Computed values

Within r2SCAN + T-matrix and Boltzmann transport, a substitutional La impurity at the C site (LaC) in 4H-carborundum (4H host, La at a hexagonal C site (off-site relaxed), charge +2, 1 unpaired electron, without free-carrier scattering, 1e20 defects per cm³, averaged over all directions) (remark: this method missed its lab check on dopants that give free carriers; the defect's scattering is probably a little low; leaves out scattering by the defect's spin or reorientation) is found to have a κ_lat(200 K) of 164 W/(m·K), a κ_lat(400 K) of 92.6 W/(m·K) and a κ_lat(600 K) of 69.6 W/(m·K). A substitutional Cl impurity at the P site (ClP) in zinc-blende indium(III) phosphide (space group F-43m) (neutral, off-site Cl, vacancy–interstitial-like, defect concentration 1×10²⁰ cm⁻³) was studied in PBEsol (partly with r2SCAN force constants) + T-matrix and Boltzmann transport (remark: the same calculation in r2SCAN missed its lab check; rough, as an atom is too loosely held to be harmonic), where its κ_lat(200 K) equals 15.2 W/(m·K), its κ_lat(400 K) equals 9.66 W/(m·K) and its κ_lat(600 K) equals 7.15 W/(m·K). Within PBEsol (partly with r2SCAN force constants) + T-matrix and Boltzmann transport, Ge on Zn's site in zinc-blende ZnSe (space group F-43m) (neutral, 1e20 defects/cm³) (remark: the same calculation in r2SCAN missed its lab check; from a small supercell, whose images affect the defect strongly) is found to have a κ_lat(200 K) of 13.8 W/(m·K), a κ_lat(400 K) of 7.61 W/(m·K) and a κ_lat(600 K) of 5.14 W/(m·K). Within r2SCAN + T-matrix and Boltzmann transport, a substitutional Si impurity at the In site (SiIn) in wurtzite indium(III) nitride (space group P63mc) (charge state +1, free-carrier scattering neglected, defect concentration 1 × 10²⁰ cm⁻³, directionally averaged) (remark: this method missed its lab check on dopants that give free carriers; the defect's scattering is probably a little low) is found to have a κ_lat(200 K) of 86.7 W/(m·K), a κ_lat(400 K) of 46.3 W/(m·K) and a κ_lat(600 K) of 32.0 W/(m·K). Within HSE06 (partly with r2SCAN force constants) + T-matrix and Boltzmann transport, a substitutional W impurity at the Ge site (WGe) in rutile germanium oxide (space group P42/mnm) (charge state +2, free-carrier scattering neglected, defect concentration 1 × 10²⁰ cm⁻³, directionally averaged) (remark: the same calculation in r2SCAN missed its lab check on dopants that give free carriers; the defect's scattering is probably a little low) is found to have a κ_lat(200 K) of 52.0 W/(m·K), a κ_lat(400 K) of 27.2 W/(m·K) and a κ_lat(600 K) of 18.7 W/(m·K). A Mo interstitial defect (Mo_i) in cubic boron nitride (BN) (space group F-43m) (neutral defects at 1e20 cm⁻³) was studied in HSE06 (partly with r2SCAN force constants) + T-matrix and Boltzmann transport (remark: the same calculation in r2SCAN missed its lab check; from a small supercell, whose images affect the defect strongly), where its κ_lat(200 K) equals 247 W/(m·K), its κ_lat(400 K) equals 166 W/(m·K) and its κ_lat(600 K) equals 158 W/(m·K). A Li interstitial defect (Li_i) in rutile stannic oxide (charge state +1, free-carrier scattering neglected, defect concentration 1 × 10²⁰ cm⁻³, directionally averaged) was studied in HSE06 (partly with r2SCAN force constants) + T-matrix and Boltzmann transport (remark: the same calculation in r2SCAN missed its lab check on dopants that give free carriers; the defect's scattering is probably a little low), where its κ_lat(200 K) equals 63.8 W/(m·K), its κ_lat(400 K) equals 29.8 W/(m·K) and its κ_lat(600 K) equals 19.4 W/(m·K). C on Te's site in ZnTe (space group F-43m) (charge -2, no free-carrier scattering, 1e20 defects/cm³) was studied in r2SCAN + T-matrix and Boltzmann transport (remark: this method missed its lab check on dopants that give free carriers; the defect's scattering is probably a little low), where its κ_lat(200 K) equals 16.5 W/(m·K), its κ_lat(400 K) equals 9.23 W/(m·K) and its κ_lat(600 K) equals 6.17 W/(m·K). Ba on a lattice site (BaSi) in diamond cubic elemental silicon (charge state +1, 1 unpaired electron, off-center Ba, free-carrier scattering neglected, defect concentration 1×10²⁰ cm⁻³) was studied in HSE06 (partly with r2SCAN force constants) + T-matrix and Boltzmann transport (remark: the same calculation in r2SCAN missed its lab check on dopants that give free carriers; leaves out scattering by the defect's spin or reorientation; from a small supercell, whose images affect the defect strongly; rough, as an atom is too loosely held to be harmonic), where its κ_lat(200 K) equals 44.1 W/(m·K), its κ_lat(400 K) equals 32.8 W/(m·K) and its κ_lat(600 K) equals 26.4 W/(m·K). Within r2SCAN + T-matrix and Boltzmann transport, Na on Ga's site in wurtzite GaN (space group P63mc) (charge +1, 3 unpaired electrons, no free-carrier scattering, 1e20 defects/cm³, averaged over directions) (remark: this method missed its lab check on dopants that give free carriers; the defect's scattering is probably a little low; leaves out scattering by the defect's spin or reorientation; the change in the bonds probably reaches beyond the atoms calculated; sensitive to a small gap between the defect's levels) is found to have a κ_lat(200 K) of 114 W/(m·K), a κ_lat(400 K) of 69.0 W/(m·K) and a κ_lat(600 K) of 52.5 W/(m·K). A substitutional Ta impurity at the Al site (TaAl) in zinc-blende aluminium phosphide (1×10²⁰ cm⁻³ of defects in the +2 charge state, neglecting phonon-carrier scattering) was studied in PBEsol (partly with r2SCAN force constants) + T-matrix and Boltzmann transport (remark: the same calculation in r2SCAN missed its lab check on dopants that give free carriers; the defect's scattering is probably a little low; from a small supercell, whose images affect the defect strongly), where its κ_lat(200 K) equals 36.0 W/(m·K), its κ_lat(400 K) equals 22.4 W/(m·K) and its κ_lat(600 K) equals 16.5 W/(m·K). An Au interstitial defect (Au_i) in zinc-blende GeSi (ordered host, 1×10²⁰ defects per cm³ in charge state +1, excluding free-carrier scattering) was studied in r2SCAN + T-matrix and Boltzmann transport (remark: this method missed its lab check on dopants that give free carriers; may not be converged in the phonon mesh; the real, disordered material conducts heat much less well; rough, as an atom is too loosely held to be harmonic), where its κ_lat(200 K) equals 35.9 W/(m·K), its κ_lat(400 K) equals 23.2 W/(m·K) and its κ_lat(600 K) equals 18.6 W/(m·K).